First-principles data

We ran r2SCAN+rVV10 with HSE06 band edges on hexagonal BaAg5(0001) on hexagonal CdS(11-20) (remark: this method failed a lab check: a barrier's change between two metals on one substrate) and found that its n-SBH is 0.35 eV and its p-SBH is 1.84 eV. When the trigonal SnS2(0001)/cubic CaF2(111) interface is calculated with r2SCAN+rVV10 with HSE06 band edges, the valence band offset E_v(film) − E_v(substrate) is 1.92 eV and the conduction band offset E_c(film) − E_c(substrate) is -5.28 eV.